Calculations on a Ga atom (neighbours O at 1.81, 1.82, 1.86 and 1.90 Å; nearest metal Zn at 3.09 Å; 2.46 Å from the defect) at interstitial H (charge +1; as a hydroxyl; nearest metals Ga at 2.5 Å, Ga at 2.6 Å, In at 2.6 Å, Ga at 2.9 Å and Zn at 3.1 Å) in amorphous InGaZnO4 with HSE06 ΔSCF on r2SCAN geometries (remark: not checked against measurements; a learned potential made the glass; without the cell's charged background, about 0.2 eV higher per unit of positive charge) yield a core-level Ga 2p binding-energy shift (relative to its element's mean in the defect-free film) of 0.39 eV.